{"formula": "SnHfTi2O8", "sg": "P3m1", "xc": "GGA-PBEsol", "remark": "doubtful: the cell and its end members may not have kept one structure", "mixing energy relative to SnHf₃O₈ and SnTi₃O₈ in the P3m1 structure [meV atom⁻¹]": -0.689}